* Sn_3/H:Si(100)-(2×1), each dimer atom singly H-capped, lowest-energy geometry found, no chemical reaction with the support: GGA-PBEsol (remark: the same calculation in r2SCAN+rVV10 missed its lab check; rests on an intact structure that is metastable against reacting with the surface; the program warned about an electronic state; the heaped form may be barely stable, or a saddle) Eb/n relative to isolated gas-phase atoms (positive = bound) 2.38 eV
* Mn4 cluster adsorbed on monolayer MoTe2, lowest-energy geometry found, no chemical reaction with the support: rev-vdW-DF2 (remark: the same calculation in r2SCAN+rVV10 missed its lab check; rests on an intact structure that is metastable against reacting with the surface) Eb/n relative to isolated gas-phase atoms (positive = bound) 1.62 eV